| compound | symmetry | experiment | functional | result |
|---|---|---|---|---|
| Nd₅Pd₂O₁₂ | C2/m | - | r²SCAN | density ρ 6.75 g/cc; E_compound − E_competing phases 5 meV atom⁻¹ |
| BaPtO3 | Pm-3m | - | r²SCAN | density ρ 9.38 g/cc; E_compound − E_competing phases 220 meV atom⁻¹; cohesive energy (E_coh) 4.77 eV per atom; DOS at E_F 0.58 per eV per atom |
| delafossite CuRhO₂ | - | - | r²SCAN | density ρ 7.04 g/cc; E_compound − E_competing phases -36 meV atom⁻¹; cohesive energy (E_coh) 4.56 eV per atom |
| Zr₅SiSb₃ | P6₃/mcm | - | r²SCAN | density ρ 7.46 g/cc; E_compound − E_competing phases -19 meV atom⁻¹; cohesive energy (E_coh) 5.41 eV per atom; DOS at E_F 0.42 per eV per atom |
| Ti2GeSi | P21/m | - | r²SCAN | density ρ 5.32 g/cc; E_compound − E_competing phases 15 meV atom⁻¹; cohesive energy (E_coh) 5.19 eV per atom; DOS at E_F 0.24 per eV per atom |
| SiSeS | P2₁/c | SiSeS (phase not stated): density = 2.67 g/cm³ (orthorhombic, shock-synthesised, X-ray density) | r2SCAN+rVV10 | density ρ 3.08 g/cc; E_compound − E_competing phases 5 meV atom⁻¹; cohesive energy (E_coh) 4.15 eV per atom |
| Y₂In₂Se₅ | P3m1 | - | r2SCAN+rVV10 | density ρ 5.34 g/cc; E_compound − E_competing phases 124 meV atom⁻¹; cohesive energy (E_coh) 4.44 eV per atom |
| CaPtIn₂ | Cmcm | - | optB86b-vdW | density ρ 8.56 g/cc; E_compound − E_competing phases -43 meV atom⁻¹; DOS at E_F 0.43 per eV per atom |
| ZnSO₄ | Pnma | density = 3.883 g/cm³ (zinkosite, 298 K), cohesive energy = 2389 kJ/mol (standard enthalpy of atomisation at 298 K) | r²SCAN | density ρ 3.91 g/cc; E_compound − E_competing phases -50 meV atom⁻¹; cohesive energy (E_coh) 4.20 eV per atom |
| Ba₃Er₄O₉ | R32 | - | r2SCANh | density ρ 7.72 g/cc; E_compound − E_competing phases 11 meV atom⁻¹ |
| Ba₄Bi₂I | I4̄2d | - | r2SCAN+rVV10 | density ρ 6.14 g/cc; E_compound − E_competing phases 33 meV atom⁻¹; cohesive energy (E_coh) 3.53 eV per atom; DOS at E_F 0.54 per eV per atom |
| Sb4Te3 | R-3m | - | r2SCAN+rVV10 | density ρ 6.41 g/cc; E_compound − E_competing phases 2 meV atom⁻¹; cohesive energy (E_coh) 2.76 eV per atom; DOS at E_F 0.04 per eV per atom |
| CaPt5 | P6/mmm | - | r²SCAN | density ρ 15.49 g/cc; E_compound − E_competing phases -27 meV atom⁻¹; cohesive energy (E_coh) 5.65 eV per atom; DOS at E_F 0.53 per eV per atom |
| LaCuOSe | P4/nmm | - | r²SCAN | density ρ 6.81 g/cc; E_compound − E_competing phases -41 meV atom⁻¹; cohesive energy (E_coh) 5.52 eV per atom |
| Zn₃Cr₃O₈ | C2/m | - | HSEsol | density ρ 5.64 g/cc; E_compound − E_competing phases 47 meV atom⁻¹ |
| Zr6C2N | P42/mnm | - | r²SCAN | density ρ 6.42 g/cc; E_compound − E_competing phases 52 meV atom⁻¹; cohesive energy (E_coh) 6.94 eV per atom; DOS at E_F 0.65 per eV per atom |